Simulation summary

Cs2U2O7 (cesium diuranate) [C2/m] | HSE06 | calculated least direct gap: 3.52 eV | calculated band gap with spin-orbit coupling: 2.96 eV | calculated least direct gap with spin-orbit coupling: 2.96 eV
AcAlSeO6 [P312] | HSE06 | calculated least direct gap: 4.82 eV | calculated band gap with spin-orbit coupling: 4.50 eV | calculated least direct gap with spin-orbit coupling: 4.72 eV
Fr2RbYF6 [Fm-3m] | HSE06 | calculated least direct gap: 8.10 eV | calculated band gap with spin-orbit coupling: 7.99 eV | calculated least direct gap with spin-orbit coupling: 7.99 eV
K5TcO4F2 [Amm2] | HSE06 | calculated least direct gap: 2.69 eV
K2NbI4Br2 [C2/m] | HSE06 | calculated least direct gap: 1.49 eV
CsBe2VF8 [R-3] | HSE06 | calculated least direct gap: 3.82 eV
BaVO2(AsO4) [P21/c] | HSE06 | calculated least direct gap: 4.31 eV | calculated band gap with spin-orbit coupling: 4.28 eV
NaSH·H2O [C2/m] | HSE06 | calculated least direct gap: 4.82 eV | calculated band gap with spin-orbit coupling: 4.78 eV
RbBBr4 [Cmcm] | r2SCAN+rVV10 | calculated least direct gap: 5.16 eV
CoBO3 [R-3c] | HSE06 | calculated least direct gap: 3.31 eV | calculated band gap with spin-orbit coupling: 3.25 eV
C2H8N10O4 [P21/c] | HSE06 | calculated least direct gap: 4.85 eV | calculated band gap with spin-orbit coupling: 4.77 eV
Li3TiV2O6 [P-1] | HSE06 | calculated least direct gap: 1.04 eV
Fr3(B12H12)Cl [R-3m] | HSE06 | calculated least direct gap: 6.01 eV | calculated band gap with spin-orbit coupling: 5.96 eV | calculated least direct gap with spin-orbit coupling: 5.96 eV
C18H24CuN2O16S2 [P-1] | HSE06 | calculated least direct gap: 4.22 eV
Rb2AsOF5 [I4mm] | HSE06 | calculated least direct gap: 5.50 eV | calculated band gap with spin-orbit coupling: 5.49 eV
CdGaAlTeS3 [P1] | HSE06 | calculated least direct gap: 3.05 eV | calculated band gap with spin-orbit coupling: 2.98 eV | calculated least direct gap with spin-orbit coupling: 2.98 eV